DFT results

compound; system; functional; remark; solute binding energy at the most stable site relative to a substitutional site in bulk Cu, negative if bound [eV]
Pd at the Σ11 (332)[1-10] symmetric tilt grain boundary in fcc Cu; one solute atom per 1.20 nm²; RPBE; the same calculation in r2SCAN missed its lab check; -0.18